Formula & Space group & System & Functional & Distance between B and its nearest neighbor O in the -1 charge state [Å] & off-center displacement of B (charge state -1) [Å] \\
\hline
ZrSiO$_4$ (zirconium(IV) silicate) & I4$_1$/amd & boron incorporated on the zirconium sublattice ($\mathrm{B_{Zr}}$) & HSE06 & 1.38 & 1.44 \\